Calculated properties

- amorphous gallium zinc oxide with an atomic Ga:Zn ratio of 2:1, Zn atom (bonded to 4 O; 3.26 Å from the defect) at an O vacancy (charge +2; the missing O was bonded to 3 Ga; nearest metals Ga at 2.7 Å, Ga at 2.7 Å, Ga at 3.3 Å, Zn at 3.3 Å and Ga at 3.3 Å): DFT (r2SCAN) (remark: not checked against measurements; a learned potential made the glass; without the cell's charged background, about 0.2 eV higher per unit of positive charge; with the core hole its sign may differ) initial-state Zn 1s binding energy relative to the average for zinc in the defect-free film 0.38 eV, change in the atom's initial-state Zn 1s binding energy on introducing the defect -0.21 eV
- alpha-Al2O3 (space group R-3c), F on O's site next to Y on Al's site, in its lowest form at each charge: hybrid DFT (HSE06) (remark: not checked against measurements) change in defect formation energy at -1.5% volumetric strain under hydrostatic deformation, charge state +1, Fermi level at the VBM 344 meV, change in defect formation energy at +1.5% volumetric strain under hydrostatic deformation, charge state +1, Fermi level at the VBM -339 meV, E_form(ε_biax = -2%) − E_form(ε_biax = 0), (001) plane, q = +1, EF = EV 984 meV, E_form(ε_biax = +2%) − E_form(ε_biax = 0), (001) plane, q = +1, EF = EV -740 meV, formation enthalpy change of the defect in charge state +1 with uniaxial loading along [100] to -1% strain, preferred orientation, Fermi energy at the valence-band edge 152 meV, formation enthalpy change of the defect in charge state +1 with uniaxial loading along [100] to +1% strain, preferred orientation, Fermi energy at the valence-band edge -150 meV
- gaseous tBu-dad, name: 1,4-di-tert-butyl-1,4-diazabutadiene: G0W0@ωB97X-D3(BJ)//ωB97X-D3(BJ) (remark: not checked against measurements) ionisation energy of occupied level 18, counted from the highest, degenerate levels grouped 21.4 eV, ionisation energy of occupied level 19, counted from the highest, degenerate levels grouped 22.4 eV, ionisation energy of occupied level 20, counted from the highest, degenerate levels grouped 24.9 eV, ionisation energy of occupied level 21, counted from the highest, degenerate levels grouped 25.4 eV, ionisation energy of occupied level 22, counted from the highest, degenerate levels grouped 28.1 eV, ionisation energy of occupied level 23, counted from the highest, degenerate levels grouped 28.7 eV
- an extra Ag atom in amorphous Ir45Ta55, relaxed from the largest voids, mean over sites: PBEsol on r²SCAN geometries (remark: not checked against measurements; a learned potential made the glass) E_sol vs. bulk Ag 0.98 eV
- Hf solute at the CSL-matched Mo(110)‖Ru(0001) interface, one solute atom per 1.05 nm², matched at 15:16 surface cells, rotated by 24.7°, Ru strained by 3% and 0.9%: DFT (PBEsol) (remark: the same calculation in r2SCAN missed its lab check; an idealized interface, with no sites tried inside the Ru) Rice-Wang embrittlement energy per solute atom, signed negative for embrittlers and positive for cohesion enhancers, solute ending up on the Mo fracture surface -0.42 eV
- a Si dangling bond (backed by one Ge, one O and one Si) with Sb in place of the Si near the interface of HfO2/SiO2 on Si0.5Ge0.5(001) strained to Si, 0.6 Å into the Si0.5Ge0.5 from interface 1, the upper (001) face of Si0.5Ge0.5 against SiO2: hybrid DFT (HSE06) (remark: one site in one model; this method missed its lab check) 121Sb isotropic hyperfine interaction at the main spin-bearing atom, charge state -1 28.8 MHz
- bulk AlP (F-43m) in which O substitutes for 6.25% of the P (N_O = 1.5×10²¹ cm⁻³), periodic array of neutral dopants, at the undoped r2SCAN lattice, site symmetry 3m, no spin-orbit coupling: HSE06 on r²SCAN geometries (remark: not checked against measurements) O contribution to the conduction band minimum 1.8 %, minority-minus-majority spin splitting of the conduction band minimum (CBM) -0.151 eV
- the reaction Ru(acac)3(g) + 3 Al(C2H5)3(g) → RuAl(s) + 2 Al(C2H5)2(acac)(g) + 3/4 CHCCCH(g) + 5 C2H4(g) + 2 CO(g) + 21/4 H2(g), acac: acetylacetonate: r²SCAN+rVV10//rev-vdW-DF2 (remark: this method missed its lab check, putting depositions too far uphill) electronic energy of reaction 5.84 eV, ΔG_rxn (200 °C, each gas at 1 bar) -2.68 eV, ΔG_rxn (300 °C, each gas at 1 bar) -4.15 eV, ΔG_rxn (400 °C, each gas at 1 bar) -5.62 eV
- β-Si3N4 (space group #176), hafnium on the silicon site adjacent to a nitrogen vacancy (Hf(Si)–V(N)), charge -3, on the N site with 3 Si at 1.73 to 1.74 Å, atom: N with 2 Si at 1.65 to 1.67 Å and 1 Hf at 2.05 Å, 2.1 Å from the defect: PBEsol ΔSCF on r²SCAN geometries (remark: such values missed their lab check) N 1s binding energy shift with respect to the corresponding site in the pristine bulk -2.66 eV, N 1s XPS chemical shift vs. the mean of all nitrogen sites in the defect-free crystal -2.94 eV
- antipolar Pbca phase of Hf0.75Zr0.25O2 with Ba substituted on 3.12% of the cation sites and 1.56% of the O sites vacant for charge compensation, stress-free, one quasi-random Hf23Zr8BaO63 cell: HSE06 on r²SCAN+rVV10 geometries (remark: not checked against measurements) highest occupied level relative to that of the polar Pca2_1 phase, aligned at the anions -0.09 eV, CBM relative to the polar Pca21 phase's CBM, anion-aligned 0.20 eV
- third intermediate in the aqueous cleavage of the B-N bond of B(NH2)(OH)-NHB(NH2)2 (a cluster model of boron nitride) by HF, 3 further explicit waters, etchant at 1 mol/L, associative path; at this point: adduct: ωB97M-V/SMD//B3LYP-D4 WBI(B–N_leaving) 0.60, central B atomic charge (IAO) 0.90 e, net atomic charge of the leaving N from IAO population analysis -0.73 e, Wiberg bond index of the newly formed B–F bond 0.70
- monoclinic HfO2 (space group #14), lutetium on the hafnium site adjacent to an oxygen vacancy (Lu(Hf)–V(O)), in its lowest form at each charge: DD-r²SCAN (remark: its two charges lie on unlike sites or axes; not checked against measurements) acceptor ionization energy (−/0) 5.09 eV, d(ET − EV)/dp, 0/-1 level 8 meV/GPa, pressure coefficient of EC − ε(0/-1) 0 meV/GPa